Simulation summary

We ran r2SCAN on r2SCAN+rVV10 geometries on a Si atom (in Cl3Si; bonded to 3 Cl, and to Ge of the surface) of reacted SiCl4 (split into Cl3Si (on Ge) and Cl (on Si)) on clean Si0.5Ge0.5(100)-p(2×2) with buckled dimers (areal coverage of 0.82 per square nanometer) (remark: one random arrangement of the alloy; other products may be lower) and found that its ground-state Bader charge of Si is 2.18 e, its net Bader charge of the core-ionized silicon atom, core-hole charge included is 1.54 e and its number of electrons gained by the adsorbate on core-hole formation from Bader analysis, which overestimates the charge transfer is 0.66.